Within HISS, As on O's site in monoclinic ZrO2 in P21/c (on the O site with 3 Zr neighbours at a mean 2.09 Å, net spin 0 μB at charge +3 and 1 μB at charge +2, in a metastable form at charge +3) (remark: it has rearranged away from the named sites; one charge is never the lowest (negative U); such values missed their lab check) is found to have an E_rel (q = +3, from the q = +2 geometry) of 1.84 eV, a Huang–Rhys factor in charge state +3, starting from the geometry of charge state +2 of 35, an effective phonon energy at charge +3, +3/+2 configuration coordinate of 48 meV, an E_rel (q = +2, from the q = +3 geometry) of 1.52 eV, a Huang–Rhys factor in charge state +2, starting from the geometry of charge state +3 of 54 and an effective phonon energy at charge +2, +3/+2 configuration coordinate of 25 meV.
The Sn_Zn-Ag_Zn associate in B4 zinc(II) oxide (charge +2, spin 1/2, about C1 symmetry, nucleus: O with 3 Zn at 1.95 to 2.00 Å and 1 Ag at 2.03 Å, 2.03 Å from the atom with the most spin) was studied in PBEsol on HSE06 geometries, where its isotropic ¹⁷O hyperfine constant A_iso equals -11.2 MHz, its ¹⁷O dipolar hyperfine coupling T (A∥ = a_iso + 2T) equals -23.8 MHz, its ¹⁷O quadrupole coupling constant equals -2.34 MHz and its ∫(ρ↑ − ρ↓) dV over the atom's Voronoi cell equals 0.149 electrons.
Within r2SCAN+rVV10, a free-standing (-101) film of 8 cation layers cut from monoclinic (P21/c) HfO2 (with 5 H2O taken up on each face per 35 Å² cell) (remark: not checked against measurements) is found to have a surface stress component parallel to the 5.18 Å lattice vector (positive = tensile) of -0.27 N/m and a shear surface stress along the 5.18 Å cell edge (absolute value) of 0.01 N/m.
(0001) cleavage through a layer of substitutional Ir on Co sites in cobalt in P6₃/mmc (4.78 Ir atoms/nm² (1 per 4 primitive surface cells), charge-neutral supercell, cleaved between atomic layers 1.98 Å apart) was studied in DFT-PBEsol (remark: not checked against measurements), where its rigid ΔW_sep per Ir atom (doped minus pure crystal) equals -0.23 eV, its maximum traction under rigid separation equals 36.0 GPa and its relative change in maximum cleavage stress compared with the pristine crystal equals -0.9 %.
Within DFT-HSE06, Ir on Al's site in alpha-Al2O3 in R-3c (charge +2, spin 1, about C1 symmetry, nucleus: O with 3 Al at 1.93 to 2.11 Å and 1 Ir at 1.94 Å, 1.94 Å from the atom with the most spin) is found to have an isotropic ¹⁷O hyperfine constant A_iso of -3.55 MHz, a ¹⁷O dipolar hyperfine coupling T (A∥ = a_iso + 2T) of 5.00 MHz, a ¹⁷O quadrupole coupling constant of -4.17 MHz, an EFG asymmetry parameter η of 0.65, a ∫(ρ↑ − ρ↓) dV over the atom's Voronoi cell of 0.103 electrons and an integrated s spin density inside the atomic PAW sphere of 0.001 electrons.
Within LAK on r2SCAN geometries, a Ga atom (bonded to 4 O; to 5 O without the defect; 3.49 Å from the defect) at an O vacancy (charge +2; the missing O was bonded to 2 Ga and 1 Zn; nearest metals Zn at 1.8 Å, Ga at 2.1 Å, Ga at 2.6 Å, Zn at 3.0 Å and Ga at 3.3 Å) in amorphous gallium zinc oxide with an atomic Ga:Zn ratio of 2:1 (remark: such values missed their lab check; a learned potential made the glass; the sign means little, as η is near 1) is found to have a C_Q(⁷¹Ga) of -16.2 MHz.
Within DFT-PBEsol, polar orthorhombic ZrO₂ (space group Pca2_1) with 6.25% of the cations replaced by Y and 3.12% by W (unstressed, one Zr₂₉Y₂WO₆₄ special quasi-random structure, single-domain, long axis labelled 1, positive 3 along the polarization relative to the fluorite parent phase) (remark: not checked against measurements) is found to have a second-order elastic constant C11 of 344 GPa, a second-order elastic constant C22 of 362 GPa, a second-order elastic constant C33 of 352 GPa, a second-order elastic constant C23 of 122 GPa, a second-order elastic constant C13 of 107 GPa and a second-order elastic constant C12 of 137 GPa.
Within DFT-r2SCAN, the Ti_Al-N_i pair in copper dialuminide in I4/mcm (θ-phase supercell with 96 lattice sites) (remark: not checked against measurements; only an order of magnitude, with no vibrational entropy) is found to have a log₁₀ K_pair at 100 °C (dilute-limit equilibrium ratio of pair concentration to the product of isolated-solute concentrations, all per host atom) of 2.1 and a log₁₀ K_pair at 400 °C (dilute-limit equilibrium ratio of pair concentration to the product of isolated-solute concentrations, all per host atom) of 1.7.
an O vacancy near the interface of amorphous SiO2 on amorphous InGaZnO4 (model 2) (1.2 Å into the amorphous InGaZnO4 from interface 1) was studied in DFT-HSE06 (remark: one site in one model; one charge is only metastable; the defect moves or rebonds away from this site; an unsure charge correction; a lower structure may be missing; this method missed its lab check), where its thermodynamic charge-state transition energy (+2/+1) measured from the valence band top of amorphous InGaZnO₄ equals 5.69 eV and its thermodynamic charge-state transition energy (+2/0) measured from the valence band top of amorphous InGaZnO₄ equals 3.91 eV.
The band of the C-C stretch of C bonded to three C and Mo (mixed with the bend of CH bonded to two C and three Mo; one mode per cell) at the reacting site after the step Pt(MeCp)Me3 → Pt(MeCp)Me2* + Me* on clean (110) surface of molybdenum (simulation cell of 1.1 nm²) was studied in rev-vdW-DF2 (remark: not checked against measurements; other bonds also changed, which the equation doesn't show; the product may have lower forms), where its absolute IR intensity A per cell (E-field perpendicular to the surface) equals 0.3 km/mol.
Within DFT-r2SCAN, a Fe_B center in boron nitride in F4̄3m (net charge: -1, number of unpaired electrons: 4) is found to have an on-site force constant of Fe along the softest direction of 24.9 eV/Å², an intermediate principal value of the onsite force-constant tensor Φ_ii of the iron atom of 24.9 eV/Å² and a largest eigenvalue of the on-site force-constant matrix of Fe of 34.7 eV/Å².
A free-standing 0.61 nm thick (11-20) film of Cu2Al3 in P-3m1 (3 atomic layers, 300 K, current along [1-100]) was studied in DFT-r2SCAN (remark: not checked against measurements), where its ballistic electrical conductance per unit transverse length equals 5.88 G₀/nm, its ballistic Landauer conductance per cross-sectional area G/A equals 0.741 ×10¹⁵ S/m², its ballistic conductance per unit area normalised by its bulk value equals 1.33 and its conductivity relative to bulk at the same constant relaxation time equals 1.15.
Within RPBE on rescaled r2SCAN geometries, a free-standing [100] NW (diameter 0.74 nm) of tantalum mononitride in Fm3̄m (18 atoms per unit cell, composition Ta₉N₉) is found to have a density of states at the Fermi level of 0.235 states/(eV atom).
The Mg_Si-As_Si associate in 4H-silicon carbide (ground-state configuration in each charge state) was studied in DFT-HSE06 (remark: not checked against measurements), where its ΔE^f (q = +1, E_F = E_v, hydrostatic, ΔV/V_0 = -1.5%) equals 204 meV, its ΔE^f (q = +1, E_F = E_v, hydrostatic, ΔV/V_0 = +1.5%) equals -201 meV, its change in defect formation energy at -2% biaxial strain in the (001) plane for charge state +1, with the Fermi level at the VBM equals 450 meV, its change in defect formation energy at +2% biaxial strain in the (001) plane for charge state +1, with the Fermi level at the VBM equals -332 meV, its formation energy at -1% strain under [100] uniaxial stress relative to the unstrained crystal, charge state +1, energetically most favourable orientation, Fermi level at the valence band maximum equals 137 meV and its formation energy at +1% strain under [100] uniaxial stress relative to the unstrained crystal, charge state +1, energetically most favourable orientation, Fermi level at the valence band maximum equals -51 meV.
Pca2₁ Hf₀.₅Zr₀.₅O₂ with 3.12% Zn on cation sites, compensated by vacancies on 1.56% of O sites (ε = 0% (biaxial), (111) film, Zr₁₆Hf₁₅ZnO₆₃ SQS supercell, uniform P reversal, spacer and polar layers trading places) was studied in DFT (LDA) (remark: the same calculation in r2SCAN+rVV10 missed its lab check; real films switch at far lower fields), where its intrinsic coercive field from the maximum slope of the switching path, forward equals 11.1 MV/cm and its intrinsic coercive field from the maximum slope of the switching path, backward equals 9.6 MV/cm.
Within PBEsol on HSE06 geometries, the S_N-O_N associate in w-aluminum nitride (charge +1, spin 1/2, about C1 symmetry, nucleus: Al with 3 N at 1.88 to 1.91 Å and 1 O at 2.04 Å, 2.69 Å from the atom with the most spin) (remark: this charge is never the stable one; the isotropic part lacks core polarization) is found to have an a_iso(²⁷Al) of 123 MHz and an axial part b of the aluminum-27 hyperfine interaction (A∥ = A_iso + 2b) of 14.4 MHz.